At the r2SCAN level, GdPdBi [F-43m] shows a compression modulus of 84 GPa.
According to r2SCAN, YCr(BO3)2 [R-3] has a compression modulus of 177 GPa.
At the r2SCAN level, Cu2GaAlS4 [I-4] shows a compression modulus of 87 GPa.
According to r2SCAN, olivine-type Ca2SnS4 has a compression modulus of 42 GPa.
According to r2SCAN, Li3Rh2Ga3 [R3m] has a compression modulus of 105 GPa.
At the r2SCAN+U level, LiNi3AlO5 [C2/m] shows a compression modulus of 192 GPa.
According to r2SCAN, PbMgCdO4 [Imma] has a compression modulus of 125 GPa.
At the r2SCAN level, Dy3U2Ru4 [C2/m] shows a compression modulus of 106 GPa.
At the r2SCAN level, Li3Mg5PbBi3 [R3m] shows a compression modulus of 36 GPa.
According to r2SCAN+U, KFeTi3O8 [Cm] has a compression modulus of 138 GPa.
At the r2SCAN level, CuScS2 [Pnma] shows a compression modulus of 84 GPa.
According to r2SCAN, Y3GaSi3 [Cmcm] has a compression modulus of 83 GPa.
According to r2SCAN, LaCo2GeC [Cmcm] has a compression modulus of 124 GPa.
At the r2SCAN level, BaPdO3 [Pm-3m] shows a compression modulus of 134 GPa.
According to r2SCAN+rVV10, NaBiSeS [C2/m] has a compression modulus of 34 GPa.
According to r2SCAN, scheelite-type AgTcO4 has a compression modulus of 50 GPa.
According to r2SCAN, Lu2ZrO5 [C2/c] has a compression modulus of 166 GPa.
At the PBEsol level, Y3SiN2 [P63/mmc] shows a compression modulus of 128 GPa.
According to r2SCAN, Y2CoNi5 [R3m] has a compression modulus of 137 GPa.
At the r2SCAN+rVV10 level, Cu2MnSnTe4 [I-42m] shows a compression modulus of 51 GPa.
According to r2SCAN+rVV10, RhSe2Cl7 [P21/c] has a compression modulus of 14 GPa.
According to r2SCAN, Zr4BN2 [Cmcm] has a compression modulus of 199 GPa.
At the r2SCAN+rVV10 level, KInSb4 [Pnma] shows a compression modulus of 24 GPa.
According to r2SCAN, ordered Sn0.25Ge0.75 [P-4m2] has a compression modulus of 61 GPa.